Task: estimate the DFT-PBEsol result for a neutral Sb-on-Pd antisite (5-fold site) in Sr2CaPd3Sb4 (space group P-4m2) (30-atom cell).
Answer: density of states within about 0.4 eV of the Fermi level 0.423 states/eV per atom

Task: estimate the DFT (LDA) result for aluminum-site iridium (IrAl) (site 3 of 3) in WAl5 (space group P6_322, hexagonal) (site fraction 1/30).
Answer: density of states within about 0.4 eV of the Fermi level 0.289 states/eV per atom

Q: What does DFT (r2SCAN) give for a neutral Y vacancy in La2YSc (space group Cm) (36-atom cell)?
A: The density of states within about 0.4 eV of the Fermi level is 1.362 states/eV per atom.

Q: What does N12 give for Ir7NiSn4 (space group C2/m)?
A: The density of states within about 0.4 eV of the Fermi level is 0.653 states/eV per atom.

Q: What does DFT (r2SCAN) give for BaSrCaFeO6 (space group F-43m, cubic)?
A: The density of states within about 0.4 eV of the Fermi level is 0.372 states/eV per atom, the spin polarisation near the Fermi level is -85.76 % and the largest spin moment on one atom is 2.395 μB.

Q: What does MS-PBEl give for a neutral S vacancy (site 1 of 3) in NbW3S3Se5 (space group P3m1) (36-atom cell)?
A: The density of states within about 0.4 eV of the Fermi level is 0.302 states/eV per atom.

Q: What does DFT-PBEsol give for tin-site germanium (GeSn) in IrSn (space group P-3m1, trigonal) (site fraction 1/18)?
A: The density of states within about 0.4 eV of the Fermi level is 0.415 states/eV per atom.

Task: estimate the OFR2 result for a neutral N vacancy in Sr2NiAuN (space group P4/mmm) (30-atom cell).
Answer: density of states within about 0.4 eV of the Fermi level 0.545 states/eV per atom

Task: estimate the hybrid DFT (HSE06) result for CoAgRu (space group P2/m, monoclinic).
Answer: density of states within about 0.4 eV of the Fermi level 0.461 states/eV per atom, spin polarisation near the Fermi level -26.54 % and largest spin moment on one atom 2.364 μB

Q: What does vdW-DF-C09 give for tin-site gallium (GaSn) in CdSnS2 (space group P4/mmm, tetragonal) (site fraction 1/8)?
A: The density of states within about 0.4 eV of the Fermi level is 0.184 states/eV per atom.

Q: What does HSE12s give for a neutral Cu-on-Ni antisite in PdNiCu (space group I4mm) (27-atom cell)?
A: The density of states within about 0.4 eV of the Fermi level is 0.251 states/eV per atom, the spin polarisation near the Fermi level is -3.61 % and the largest spin moment on one atom is 1.030 μB.

Task: estimate the DFT (r2SCAN) result for B2 CoAl.
Answer: density of states within about 0.4 eV of the Fermi level 0.437 states/eV per atom

Task: estimate the DFT (r2SCAN) result for Sb substituting for Co in D019 MoCo3 (space group P63/mmc) (1 in 18) (remark: doubtful).
Answer: density of states within about 0.4 eV of the Fermi level 0.783 states/eV per atom, spin polarisation near the Fermi level 11.34 %, net spin moment of the cell 10.15 μB and largest spin moment on one atom 1.154 μB

Task: estimate the HSE12s result for a neutral silicon interstitial (Si_i) in La3Pt2Si4 (space group C2/m, monoclinic) (27-atom supercell).
Answer: density of states within about 0.4 eV of the Fermi level 0.434 states/eV per atom

Task: estimate the DFT-PBEsol result for Co5NiAl6 (space group P2/m, monoclinic).
Answer: density of states within about 0.4 eV of the Fermi level 0.544 states/eV per atom

Task: estimate the r2SCAN+D3(BJ) result for Sr4TaTi3O12 (space group Im-3m, cubic).
Answer: density of states within about 0.4 eV of the Fermi level 0.169 states/eV per atom

Task: estimate the hybrid DFT (HSE06) result for Au7Ag3 (space group C2/m, monoclinic).
Answer: density of states within about 0.4 eV of the Fermi level 0.226 states/eV per atom

Q: What does hybrid DFT (HSE06) give for a neutral Ir vacancy in Hf5IrNi2 (space group Fmmm) (32-atom cell)?
A: The density of states within about 0.4 eV of the Fermi level is 0.720 states/eV per atom.

Q: What does hybrid DFT (HSE06) give for Mg6Ag5Sn (space group Immm, orthorhombic)?
A: The density of states within about 0.4 eV of the Fermi level is 0.232 states/eV per atom.

Task: estimate the r2SCAN+SOC result for Ta2RuRhGaAl (space group Amm2, orthorhombic).
Answer: density of states within about 0.4 eV of the Fermi level 0.426 states/eV per atom

Q: What does DFT-PBEsol give for a neutral Sc vacancy (next to 3 As, 1 Sb and 2 Te) in Sc6Sb2As3Te (space group C2/m) (36-atom cell)?
A: The density of states within about 0.4 eV of the Fermi level is 0.235 states/eV per atom.

Task: estimate the OFR2 result for HfTa7C8 (space group P2/m, monoclinic).
Answer: density of states within about 0.4 eV of the Fermi level 0.302 states/eV per atom

Task: estimate the DFT (r2SCAN) result for Ca2RhPt3Ga4 (space group P-4m2).
Answer: density of states within about 0.4 eV of the Fermi level 0.377 states/eV per atom

Q: What does DFT (LDA) give for neutral selenium on the tellurium site (SeTe) (site 7 of 7) in Zr3TiSeTe7 (space group P3m1, trigonal) (36-atom supercell)?
A: The density of states within about 0.4 eV of the Fermi level is 0.441 states/eV per atom.